SevenNet-l3i5 (machine-learned potential) predicts that Pd substituting for Ir in MgIrCuAl in F-43m (1 in 8) has a substitution energy of -0.24 eV. HSE predicts that the (001) surface of Ti2TaGe6 in C222 (20.2 Å film) has a calculated band gap of 0.00 eV. r²SCAN gives a (001)-oriented surface of CaGe2Pt4 in No. 136 (9.8 Å slab) a work function of 4.47 eV. vdW-DF-cx gives a (10-10)-oriented surface of Al2Au4CuMg in No. 166 (6.4 Å slab) (remark: doubtful: the cells may differ in a second way, such as a distortion that only some of them made, so their differences needn't come from the stated change) a work function of 4.31 eV. GGA-PBEsol gives a (11-20)-oriented surface of Al3CoRhRu in No. 156 (6.2 Å slab) a density of states within about 0.2 eV of the Fermi level of 0.768 states/eV per atom. SevenNet-0 (machine-learned potential) predicts that Ca4PdPt2 in No. 166 has a bulk modulus of 56 GPa. GGA-PBEsol gives the neutral Mg vacancy (V_Mg) (next to 6 Mg, 4 Sc and 2 Zr) in Mg3ScZr2 in No. 12 (supercell of 36 atoms) a density of states within about 0.4 eV of the Fermi level of 0.953 states/eV per atom. PBEsol+D3(BJ) gives In6AlP7 in R3m (remark: doubtful: it includes the strain energy of another functional's geometry) a formation energy of -0.17 eV/atom. r²SCAN predicts that a (110)-oriented surface of La2O in No. 123 (10.2 Å slab) has a work function of 2.47 eV. LDA gives a (10-10)-oriented surface of NiAs-type NbS in No. 194 (16.9 Å slab) a work function of 4.45 eV. GGA-PBEsol gives the neutral Si vacancy (V_Si) (site 1 of 3) in NiPt9Si5 in No. 119 (supercell of 30 atoms) a density of states within about 0.4 eV of the Fermi level of 0.306 states/eV per atom. M06-SX predicts that Bi3O5 in P-1 has a calculated widest gap near the Fermi level of 2.685 eV and a calculated gap between filled and empty levels of 2.685 eV. r²SCAN gives neutral Sc on the Ni site (Sc_Ni) in Cu2NiSc3 in No. 65 (supercell of 24 atoms) a density of states within about 0.4 eV of the Fermi level of 0.732 states/eV per atom. HSE predicts that NaLaTi2O6 in R3 has a calculated widest gap near the Fermi level of 3.815 eV and a calculated gap between filled and empty levels of 3.815 eV. PET-OMat-S (machine-learned potential) gives a (110)-oriented surface of Co2Y3Zn in No. 123 (7.1 Å slab) a surface energy of 1.11 J/m2. GGA-PBEsol gives InAl2P2Sb in I-4m2 an elastic constant C13 of 51.34 GPa, an elastic constant C33 of 98.13 GPa, an elastic constant C44 of 44.57 GPa, a Poisson's ratio (Hill average) of 0.279, a Vickers hardness (empirical estimate) of 5.248 GPa and a longitudinal speed of sound in a polycrystal of 5.373 km/s.